## cubic CaAg₃Pd₄O₁₂ (Im-3, No. 204)
DFT (r2SCAN) results
elastic constant (C11): 257 GPa
elastic constant (C12): 164 GPa
elastic constant (C44): 62.7 GPa

## monoclinic LuYO₂(O₂) (Cm, No. 8)
r2SCAN shifted to the HSE06 gap results
refractive index at 589 nm (along b): 1.89
refractive index at 589 nm (at 32° from c): 1.89
refractive index at 589 nm (at 26° from a): 2.04

## orthorhombic Rb₂WBr₅Cl (Fmm2, No. 42)
hybrid DFT (HSE06) results
computed least direct gap: 1.19 eV

## monoclinic C₄H₁₂N₁₂Na₂O₆ (C2/m, No. 12)
r2SCAN + SOC results
valence spin splitting: 0.00 meV
valence spin splitting coefficient α: 0.00 eV Å
conduction spin splitting: 0.00 meV
conduction spin splitting coefficient α: 0.00 eV Å

## orthorhombic Y₄BTe₃ (Cmmm, No. 65)
r2SCAN+rVV10 results
mean Bader charge (Y): 1.70 e
mean Bader charge (B): -2.47 e
mean Bader charge (Te): -1.44 e

## triclinic C₅H₁₆Cl₂MgO₉P₂ (P-1, No. 2)
hybrid DFT (HSE06) results
computed least direct gap: 6.28 eV
computed band gap with spin-orbit coupling: 6.26 eV

## LaPd6In (P4/mmm)
DFT (r2SCAN) results
plasma frequency: 3.07 eV
rms Fermi velocity: 4.03 ×10⁵ m/s
resistivity times mean free path: 26.0 ×10⁻¹⁶ Ω m²
lowest plasma frequency: 3.04 eV
highest plasma frequency: 3.08 eV
resistivity times mean free path along best axis: 25.9 ×10⁻¹⁶ Ω m²

## orthorhombic V₆MnRu (Amm2, No. 38)
DFT (r2SCAN) results
plasma frequency: 5.12 eV
rms Fermi velocity: 4.19 ×10⁵ m/s
resistivity times mean free path: 8.79 ×10⁻¹⁶ Ω m²
lowest plasma frequency: 4.81 eV
highest plasma frequency: 5.70 eV
resistivity times mean free path along best axis: 7.25 ×10⁻¹⁶ Ω m²

## monoclinic Sr₇CaMn₃Ti₅O₂₄ (Cm, No. 8)
r2SCAN+U results
hole mass (along b): 1.2 m_e
hole mass (along a): 1.2 m_e
hole mass (along c): 20 m_e

## triclinic MgNiCo₂O₆ (P-1, No. 2)
r2SCAN+U results
distance to the next valence band of its spin: 0.26 eV

## MgAg2Ga6 (P21/c)
DFT (r2SCAN) results
mean Bader charge (Mg): 1.50 e
mean Bader charge (Ag): -0.52 e
mean Bader charge (Ga): -0.08 e

## triclinic (NH₃OH)C₃H₂O₂N₉ (P1, No. 1)
hybrid DFT (HSE06) results
computed band gap: 2.11 eV

## orthorhombic CaSnS₃ (Pnma, No. 62)
DFT (r2SCAN) results
nearest neighbours (Sn–S): 2.46 Å
nearest neighbours (Ca–S): 2.94 Å

## monoclinic ZnCrPa₂O₈ (C2/m, No. 12)
DFT (r2SCAN) results
mean spins with what they induce (Cr): 2 μB

## cubic K₂LiCuF₆ (Fm-3m, No. 225)
DFT (r2SCAN) results
magnetic moment: 0.00 μB per atom

## orthorhombic AgBF₄ (Pnma, No. 62)
DFT (r2SCAN) results
electrons per atom (filled shells, Ag 4d): 10
band centre from the valence band top (filled shells, Ag 4d): -0.36 eV
electrons per atom (filled shells, B 2p): 0.8
band centre from the valence band top (filled shells, B 2p): -6.62 eV
electrons per atom (filled shells, F 2p): 5.5
band centre from the valence band top (filled shells, F 2p): -4.44 eV

## monoclinic CrTa₂S₆ (C2/m, No. 12)
r2SCAN+rVV10 results
elastic constant (C46): 27.1 GPa

## orthorhombic GaSiP₃ (Pnma, No. 62)
DFT (r2SCAN) results
computed band gap: 0.00 eV

## CdZnTe2 (I-42d)
hybrid DFT (HSE06) results
computed least direct gap: 1.88 eV
computed band gap with spin-orbit coupling: 1.58 eV
computed least direct gap with spin-orbit coupling: 1.58 eV

## TmSnGe (Cmcm)
DFT (r2SCAN) results
mean Bader basin volume (Tm): 16.5 Å³
mean Bader basin volume (Sn): 27.0 Å³
mean Bader basin volume (Ge): 25.0 Å³

## hexagonal TiAl₃C₃ (P6₃/mmc, No. 194)
DFT (r2SCAN) results
mean Bader basin volume (Ti): 8.9 Å³
mean Bader basin volume (Al): 4.1 Å³
mean Bader basin volume (C): 18.5 Å³

## rhombohedral MnCrTi(PO₄)₃ (R3c, No. 161)
r2SCAN+U results
energy above hull: 0.0 meV/atom
density: 3.32 g/cm³

## rhombohedral Li₄ScNp₃S₈ (R-3m, No. 166)
DFT (r2SCAN) results
states at the Fermi level per eV per atom of its element (Sc 3d): 0.005
states at the Fermi level per eV per atom of its element (Np 6d): 0.004
states at the Fermi level per eV per atom of its element (Np 5f): 0.034
states at the Fermi level per eV per atom of its element (S 3p): 0.004

## rhombohedral Sc₈CP₃Se₃ (R-3m, No. 166)
DFT (r2SCAN) results
mean interband ε2 from 800 to 2500 nm: 7.6